harmonic transition-state theory on RPBE//rev-vdW-DF2 run on the reaction CH3CH2I* → CH2CH2I* + H* on Mo(110) precovered with 1.8 CH2CHCHCH2 per nm², 1.12 nm² cell (remark: the layer has a lower arrangement that the search missed; the saddle is mainly another motion than the bond's breaking; further bonds break past the saddle) finished: log10 of the forward rate constant in s⁻¹ (200 °C) = 10.4, log10 of the forward rate constant in s⁻¹ (300 °C) = 10.9, log10 of the forward rate constant in s⁻¹ (400 °C) = 11.2
harmonic transition-state theory on RPBE//rev-vdW-DF2 run on H abstraction step Rh(N,N′-dimethylacetamidinate)(CO)2* → Rh(CH3NC(CH3)NCH2)(CO)2* + H* on rhodium(111) at a CO precoverage of 7.6 nm⁻², 1.57 nm² cell, Me-amd: N,N'-dimethylacetamidinate (remark: may be too fast, as any rise to the separated fragments isn't counted; the reactant is unbound in this method, so this means little) finished: log10 of the forward rate constant in s⁻¹ (200 °C) = 13.0, log10 of the forward rate constant in s⁻¹ (300 °C) = 13.1, log10 of the forward rate constant in s⁻¹ (400 °C) = 13.1
harmonic transition-state theory on rev-vdW-DF2 run on N2O* → N2* + O* on acac-precovered Ir(111) (3.1 acac/nm²), 1.61 nm² cell, acac: acetylacetonate (remark: this method missed its lab check on clean surfaces' barriers; an adsorbed state may be short-lived; the layer has a lower arrangement that the search missed; the search may have missed a lower arrangement of the layer) finished: log10 of the forward rate constant in s⁻¹ (200 °C) = 12.8, log10 of the forward rate constant in s⁻¹ (300 °C) = 12.9, log10 of the forward rate constant in s⁻¹ (400 °C) = 12.9
harmonic transition-state theory on r²SCAN+rVV10//rev-vdW-DF2 run on RuCl2(CO)3* dissociation into RuCl2(CO)2* and CO* on B-precovered Ru(0001) (23.6 B/nm²), 1.02 nm² cell (remark: the same calculation in rev-vdW-DF2 missed its lab check on clean surfaces' barriers; the surface itself rearranges; the layer has a lower arrangement that the search missed; the barrier may be too high, as the path starts above the reactants' lowest state; the saddle has no imaginary mode on a rigid slab; the search may have missed a lower arrangement of the layer; a lower path, on which other bonds change too, may exist; may be too fast, as any rise to the separated fragments isn't counted) finished: log10 of the forward rate constant in s⁻¹ (200 °C) = 6.6, log10 of the forward rate constant in s⁻¹ (300 °C) = 7.6, log10 of the forward rate constant in s⁻¹ (400 °C) = 8.3